{"compound": "silicon carbide (SiC)", "space_group": "P6₃mc", "system": "PKA on the Si sublattice, one simulation of a 51.4 eV primary knock-on atom with 4 bonds to C on one of the crystallographically distinct 4H sites, supercell of 192 atoms at 0 K, launched in the [0.83 -1 0.17 -0.06] direction, 51° from head-on to a bonded atom, along a line missing the carbon atom 3.6 Å ahead by 0.6 Å", "method": "r2SCAN molecular dynamics", "potential energy increase ΔU with respect to the ideal lattice after 3.6 fs [eV]": 4.44, "potential energy increase ΔU with respect to the ideal lattice after 4.82 fs [eV]": 6.63, "potential energy increase ΔU with respect to the ideal lattice after 7.34 fs [eV]": 10.28, "potential energy increase ΔU with respect to the ideal lattice after 11.4 fs [eV]": 19.33, "potential energy increase ΔU with respect to the ideal lattice after 16.18 fs [eV]": 27.64, "potential energy increase ΔU with respect to the ideal lattice after 24.53 fs [eV]": 26.05}
{"compound": "hafnia (HfO₂)", "system": "PKA on the O sublattice, monoclinic baddeleyite structure, axes a < b < c, β = 99°, bonded to 3 Hf, 192-atom cell at 0 K, kicked along [-1 -0.35 0.36], 68° from pointing at a bonded neighbour, on a line that passes 0.8 Å from the Hf atom 3.5 Å ahead, one trajectory after a recoil of 35.7 eV", "method": "RPBE on r2SCAN geometries", "remark": "not checked against measurements", "maximum potential energy along the trajectory relative to the perfect crystal [eV]": 24.34}
{"compound": "Si3N4", "system": "recoiling N atom, β-Si3N4 structure, on a threefold axis, bonded to 3 Si, 182-atom cell at 0 K, kicked about 3° off [-1010], 50° from pointing at a bonded neighbour, on a line that passes 1.3 Å from the Si atom 1.1 Å ahead, one trajectory after a recoil of 14.3 eV", "method": "r2SCAN", "remark": "not checked against measurements", "maximum potential energy along the trajectory relative to the perfect crystal [eV]": 12.37}